Computed values

| Compound | Symmetry | Case | Method | Remark | A_iso(⁶⁹Ga) [MHz] | Axial hyperfine coupling constant b of ⁶⁹Ga (with A∥ = a + 2b) [MHz] |
|---|---|---|---|---|---|---|
| zinc-blende gallium arsenide | F4̄3m | Si replacing As neighboring a missing As atom, charge -1, spin 1/2, about C1 symmetry, nucleus: Ga with 3 As at 2.50 to 2.62 Å and 1 Ga at 2.90 Å, 3.58 Å from the atom with the most spin | PBEsol on HSE06 geometries | this charge is never the stable one; rough, as it's sensitive to the k-mesh; the isotropic part lacks core polarization | 208 | 5.76 |
| wurtzite gallium nitride | P6₃mc | In replacing Ga neighboring Mn replacing Ga, charge +2, spin 1, about C1 symmetry, nucleus: Ga with 4 N at 1.92 to 2.04 Å, 3.19 Å from the atom with the most spin | DD-PBE0 on HSE06 geometries | the isotropic part lacks core polarization | 25.3 | 1.87 |
| theta-alumina | - | Ga replacing Al neighboring an interstitial H atom, charge 0, spin 1/2, on the Al site with 4 O at a mean 1.77 Å, about C1 symmetry, nucleus: Ga with 4 O at 1.83 to 1.89 Å and 1 H at 1.97 Å, part of the defect, 1.97 Å from the atom with the most spin | DD-PBE0 on HSE06 geometries | this charge is never the stable one; the isotropic part lacks core polarization | 12.2 | 20.5 |
| beta-gallium oxide | - | Ca replacing Ga neighboring the Ga self-interstitial, charge +1, spin 1/2, on the Ga site with 6 O at a mean 2.00 Å, about C1 symmetry, nucleus: Ga with 4 O at 1.82 to 2.12 Å and 1 Ga at 2.47 Å, part of the defect and with the most spin | r2SCAN on HSE06 geometries | this charge is never the stable one; the isotropic part lacks core polarization; in a test radical the isotropic part was over 25% off the all-electron value | 2070 | 69.0 |
| zinc-blende GaP | F-43m | Mg on Ga's site next to interstitial H, charge -1, spin 1/2, about Cs symmetry, nucleus: Ga with 4 P at 2.37 to 2.49 Å, with the most spin | HSE06 | this charge is never the stable one; the isotropic part lacks core polarization | 1539 | 48.0 |
| 4H-SiC | P63mc | Ga on Si's site next to Mg on Si's site, 4H polytype, charge 0, spin 3/2, on the hexagonal site of Si and the quasi-cubic site of Si, about Cs symmetry, nucleus: Ga with 4 C at 1.99 Å, part of the defect, 1.99 Å from the atom with the most spin | r2SCAN on HSE06 geometries | the isotropic part lacks core polarization; in a test radical the isotropic part was over 25% off the all-electron value | -34.9 | 2.79 |